r²SCAN run on Pd3Cu2Ga (Cmmm) finished: average imaginary part of the interband relative permittivity (800–2500 nm) = 25
r²SCAN+rVV10 run on La2MgCoTe (P4/mmm) finished: average imaginary part of the interband relative permittivity (800–2500 nm) = 22